MS-B86bl run on Al5MoTi2 (Pmm2) finished: density of electronic states g(E) within roughly 0.2 eV on either side of the Fermi level = 0.548 states/eV per atom
DFT-LDA run on TiZr2Te6 (C2/m) finished: density of electronic states g(E) within roughly 0.2 eV on either side of the Fermi level = 0.376 states/eV per atom
r2SCAN meta-GGA run on ZrTaSi4 (Cm) finished: density of electronic states g(E) within roughly 0.2 eV on either side of the Fermi level = 0.441 states/eV per atom, intraband plasma frequency ωp (isotropic average) = 3.789 eV, directionally averaged resistivity–mean free path product = 17.09 10⁻¹⁶ Ω m²
r2SCAN meta-GGA run on Ga3InBa (I-4m2), ε_biax = +2% in the (001) plane finished: density of electronic states g(E) within roughly 0.2 eV on either side of the Fermi level = 0.258 states/eV per atom, strain energy per atom = 4.681 meV/atom, avg. in-plane stress (+ = tension) = 1.458 GPa
r2SCAN meta-GGA run on NbVSiGe (Pmm2) finished: density of electronic states g(E) within roughly 0.2 eV on either side of the Fermi level = 0.501 states/eV per atom, mean magnitude of the group velocity on the Fermi surface = 4.639 10⁵ m/s, intraband plasma frequency ωp (isotropic average) = 4.720 eV, directionally averaged resistivity–mean free path product = 12.00 10⁻¹⁶ Ω m²
DFT (PBEsol) run on Pt3Cu2 (P-3m1) finished: density of electronic states g(E) within roughly 0.2 eV on either side of the Fermi level = 1.435 states/eV per atom, elastic constant C11 = 251.6 GPa, elastic constant C12 = 226.7 GPa, elastic constant C13 = 141.0 GPa, elastic constant C33 = 345.8 GPa, elastic constant C44 = 37.58 GPa
AM05 run on VSi2 (Fddd) finished: density of electronic states g(E) within roughly 0.2 eV on either side of the Fermi level = 0.486 states/eV per atom
DFT-LDA run on Al5Cu4Ir (P4/m) finished: density of electronic states g(E) within roughly 0.2 eV on either side of the Fermi level = 0.240 states/eV per atom
r²SCAN+rVV10 run on MoOBr2I2 (C2/m), ε_biax = +1.5% in the (001) plane finished: density of electronic states g(E) within roughly 0.2 eV on either side of the Fermi level = 0.227 states/eV per atom, strain energy per atom = 4.964 meV/atom, avg. in-plane stress (+ = tension) = 1.889 GPa
r²SCAN+rVV10 run on ZnCrO3 (R-3) finished: density of electronic states g(E) within roughly 0.2 eV on either side of the Fermi level = 0.569 states/eV per atom, near-EF spin polarization = 100 %, maximum site-projected spin moment = 1.930 Bohr magnetons
HSE06 hybrid DFT run on NiZrSb (P6_3mc) finished: density of electronic states g(E) within roughly 0.2 eV on either side of the Fermi level = 0.242 states/eV per atom
DFT-LDA run on GaZrSc2C (P4/mmm), constrained to the Sc2TiGaC lattice finished: density of electronic states g(E) within roughly 0.2 eV on either side of the Fermi level = 0.388 states/eV per atom
HSE06+D3(BJ) run on FeS (P4/nmm), uniaxially strained by -2% along [100] finished: density of electronic states g(E) within roughly 0.2 eV on either side of the Fermi level = 0.274 states/eV per atom, mean magnitude of the group velocity on the Fermi surface = 4.933 10⁵ m/s, strain energy per atom = 1.207 meV/atom, σ_uniaxial (tensile > 0) = -0.708 GPa
AM05 run on Ga2TiMg (P4/mmm) finished: density of electronic states g(E) within roughly 0.2 eV on either side of the Fermi level = 0.370 states/eV per atom, mean magnitude of the group velocity on the Fermi surface = 5.310 10⁵ m/s
revTPSS run on AlHfC2 (P4/mmm) finished: density of electronic states g(E) within roughly 0.2 eV on either side of the Fermi level = 0.594 states/eV per atom, mean magnitude of the group velocity on the Fermi surface = 4.424 10⁵ m/s
HSE06 hybrid DFT run on Al2Zn4Ba2SiGe (Amm2), -2.25% axial strain along [001] at fixed cross-section finished: density of electronic states g(E) within roughly 0.2 eV on either side of the Fermi level = 0.314 states/eV per atom